First-principles data

Q: What does r2SCAN+rVV10 give for Fe10CoPd [C2/m] (+2% uniaxial strain along [010])?
A: The electronic DOS in a window of about ±0.4 eV centered on the Fermi energy is 0.542 states/eV per atom, the spin polarisation in the vicinity of the Fermi level is -52.82 % and the maximum local spin moment is 3.030 Bohr magnetons.

Q: What does BEEF-vdW give for MnFeCo$_3$Ni$_3$ [Cccm]?
A: The electronic DOS in a window of about ±0.4 eV centered on the Fermi energy is 1.094 states/eV per atom, the spin polarisation in the vicinity of the Fermi level is -36.69 % and the maximum local spin moment is 3.148 Bohr magnetons.

Task: estimate the DFT (r2SCAN) result for BaScP$_2$O$_8$ [P$\bar{3}$m1].
Answer: electronic DOS in a window of about ±0.4 eV centered on the Fermi energy 0.672 states/eV per atom

Q: What does hybrid DFT (HSE06) give for NbV$_7$B$_8$ [C2]?
A: The electronic DOS in a window of about ±0.4 eV centered on the Fermi energy is 0.264 states/eV per atom.

Q: What does DFT (PBEsol) give for PdPt$_3$Si$_4$ [P$\bar{1}$]?
A: The electronic DOS in a window of about ±0.4 eV centered on the Fermi energy is 0.245 states/eV per atom and the energy per atom referenced to the Pm atomic arrangement is -2.309 meV per atom.

Task: estimate the TPSS result for CrN [P6$_3$mc].
Answer: electronic DOS in a window of about ±0.4 eV centered on the Fermi energy 0.623 states/eV per atom

Task: estimate the rev-vdW-DF2 result for Ta2WVS8 [Imm2] (at 1.5 GPa).
Answer: electronic DOS in a window of about ±0.4 eV centered on the Fermi energy 0.568 states/eV per atom

Task: estimate the mBEEF result for MoCoGe [Pnma] (at 6 GPa) (remark: doubtful: the average over energy may be far from the value at the Fermi level itself, and can even change the other way).
Answer: electronic DOS in a window of about ±0.4 eV centered on the Fermi energy 0.814 states/eV per atom

Task: estimate the DFT (r2SCAN) result for V$_8$O$_{15}$ [P$\bar{1}$] (+1.5% uniaxial strain along [010]).
Answer: electronic DOS in a window of about ±0.4 eV centered on the Fermi energy 0.400 states/eV per atom, spin polarisation in the vicinity of the Fermi level 99.81 %, maximum local spin moment 1.213 Bohr magnetons, strain energy per atom 1.986 meV per atom and uniaxial stress σ (positive in tension) 4.454 GPa

Q: What does DFT (r2SCAN) give for Cu2ZnGaTe4 [C2]?
A: The electronic DOS in a window of about ±0.4 eV centered on the Fermi energy is 0.435 states/eV per atom and the energy per atom referenced to the I$\bar{4}$2m atomic arrangement is -0.732 meV per atom.

Q: What does DFT (PBEsol) give for Y$_5$Ge$_3$ [P6$_3$/mcm] (at 1.5 GPa)?
A: The electronic DOS in a window of about ±0.4 eV centered on the Fermi energy is 0.638 states/eV per atom.

Q: What does r2SCAN+D3(BJ)-ATM give for HfTiZn$_4$Al$_6$ [I$\bar{4}$2m]?
A: The electronic DOS in a window of about ±0.4 eV centered on the Fermi energy is 0.390 states/eV per atom.

Q: What does DFT (r2SCAN) give for Ti$_4$FeCo$_3$ [I4/mmm] (I4/mmm order with 50% unlike pairs)?
A: The electronic DOS in a window of about ±0.4 eV centered on the Fermi energy is 0.553 states/eV per atom, the spin polarisation in the vicinity of the Fermi level is 60.51 % and the maximum local spin moment is 1.268 Bohr magnetons.

Task: estimate the BLYP result for ZrNiGe [Pnma].
Answer: electronic DOS in a window of about ±0.4 eV centered on the Fermi energy 0.482 states/eV per atom

Task: estimate the DFT (LDA) result for HfZr$_5$C$_3$N$_3$ [Cm] (-3.6% biaxial strain in the (001) plane, other dimensions held).
Answer: electronic DOS in a window of about ±0.4 eV centered on the Fermi energy 0.294 states/eV per atom

Task: estimate the optPBE-vdW result for Cu$_2$PtNiAl$_4$ [Pmmm].
Answer: electronic DOS in a window of about ±0.4 eV centered on the Fermi energy 0.247 states/eV per atom

Task: estimate the DFT (PBEsol) result for MgHg$_5$Se$_6$ [R32] (on the lattice of MgPb5Se6).
Answer: electronic DOS in a window of about ±0.4 eV centered on the Fermi energy 0.292 states/eV per atom

Q: What does DFT (PBEsol) give for Zn$_5$Ir$_6$Al [Immm] (+2% uniaxial strain along [100], other dimensions held)?
A: The electronic DOS in a window of about ±0.4 eV centered on the Fermi energy is 0.742 states/eV per atom, the strain energy per atom is 6.345 meV per atom and the uniaxial stress σ (positive in tension) is 7.362 GPa.

Q: What does PBEsol+SOC give for Ca3RuFe2O9 [P4/mmm]?
A: The electronic DOS in a window of about ±0.4 eV centered on the Fermi energy is 0.397 states/eV per atom, the maximum local spin moment is 2.771 Bohr magnetons and the magnitude of the largest atomic orbital magnetic moment is 0.026 Bohr magnetons.

Task: estimate the LAK result for Bi2Al3P3S3 [Pmm2] (on the lattice of In2Al3P3S3).
Answer: electronic DOS in a window of about ±0.4 eV centered on the Fermi energy 0.105 states/eV per atom

Task: estimate the rev-vdW-DF2 result for Cu$_2$Sn$_2$Te$_3$ [P2$_1$/c] (at 4 GPa).
Answer: electronic DOS in a window of about ±0.4 eV centered on the Fermi energy 0.323 states/eV per atom

Task: estimate the DFT (LDA) result for Fe$_2$ZnAl [I4/mmm] (no spin).
Answer: electronic DOS in a window of about ±0.4 eV centered on the Fermi energy 1.561 states/eV per atom

Task: estimate the DFT (LDA) result for HfZr2Zn3 [I4/mmm] (I4/mmm order with 67% unlike pairs).
Answer: electronic DOS in a window of about ±0.4 eV centered on the Fermi energy 0.509 states/eV per atom

Q: What does DFT (PBEsol) give for Sc$_3$P$_2$Bi [P6$_3$/mmc] (remark: doubtful: the average over energy may be far from the value at the Fermi level itself, and can even change the other way)?
A: The electronic DOS in a window of about ±0.4 eV centered on the Fermi energy is 0.401 states/eV per atom.